Calculated properties

According to DFT (LDA), a (001)-oriented surface of galena (PbS) (t_film = 15.0 Å) has an ionisation energy of 4.69 eV. In experiments on PbS (Fm-3m), the ionisation energy is 5 eV (photoemission threshold). At the DFT-PBE level, In4AlAs2Sb3 (R3m) shows a heat of formation of -0.16 eV per atom.